DFT results

We ran r2SCAN meta-GGA on cubic GdYbAg<sub>2</sub> (Fm-3m) and found that its net magnetic moment is 0.00 μB/atom.
We ran r²SCAN+rVV10 on Ba6ZnN2 (C2/m) and found that its net magnetic moment is 0.00 μB/atom.
When K4AcPu3O12 (I4/mmm) is calculated with r2SCAN meta-GGA, the net magnetic moment is 0.25 μB/atom.
We ran r²SCAN+U on Na2PbNpBr8 (P2/m) and found that its net magnetic moment is 0.25 μB/atom.
When BaNiRuP2 (I-4m2) is calculated with r2SCAN meta-GGA, the net magnetic moment is 0.10 μB/atom.
We ran r2SCAN meta-GGA on Mn2RuAs (F-43m) and found that its net magnetic moment is 0.00 μB/atom.
When BaInMoF6 (P-3) is calculated with r²SCAN+U, the net magnetic moment is 0.00 μB/atom.
We ran r²SCAN+U on monoclinic ZnMn<sub>3</sub>(P<sub>2</sub>O<sub>7</sub>)<sub>2</sub> (P2<sub>1</sub>/c) and found that its net magnetic moment is 0.23 μB/atom.
We ran r2SCAN meta-GGA on tetragonal Ni<sub>2</sub>PtZn (I-4m2) and found that its net magnetic moment is 0.37 μB/atom.
We ran r²SCAN+U on NaFeF3 (Pnma) and found that its net magnetic moment is 0.00 μB/atom.
When monoclinic K<sub>3</sub>Ce<sub>2</sub>PaTe<sub>6</sub> (C2/m) is calculated with r²SCAN+rVV10, the net magnetic moment is 0.33 μB/atom.
We ran r²SCAN+U on orthorhombic NiIrO<sub>4</sub> (Cmmm) and found that its net magnetic moment is 0.00 μB/atom.